Computed values

underdense amorphous InGaZnO₄ of density 5.53 g/cm³, O atom (bonded to 3 In and 1 Zn; 3.71 Å from the defect) at an O vacancy (charge +2; the missing O was bonded to 2 Ga and 3 Zn; nearest metals Zn at 2.1 Å, Ga at 2.2 Å, Zn at 2.4 Å, Zn at 2.4 Å and Ga at 2.8 Å) / r2SCAN (remark: not checked against measurements; a learned potential made the glass; includes a lasting rearrangement of the glass; without the cell's charged background, about 0.2 eV higher per unit of positive charge; with the core hole its sign may differ) / initial-state O 1s core-level binding energy shift relative to the O average in the defect-free film: 0.24 eV / O 1s binding energy shift in the initial-state approximation, relative to the same atom without the defect: -0.03 eV